## amorphous silicon lanthanum magnesium potassium oxide (Si0.64La0.22Mg0.08K0.06O1.72)
r2SCAN with HSE06's shift results
remark: a learned potential made the glass
index of refraction at 633 nm: 1.647

## amorphous Si-B-Ti-O (cation ratio Si:B:Ti = 79:16:5)
r2SCAN with HSE06's shift results
remark: a learned potential made the glass
index of refraction at 633 nm: 1.508